Calculated properties

PdF3 [R-3c, No. 167] (applied [1-100]–[11-20] shear of +3.6%) was studied in DFT-HSE06, where its mean density of states in a window of roughly ±0.2 eV centred on E_F equals 0.343 states/eV per atom.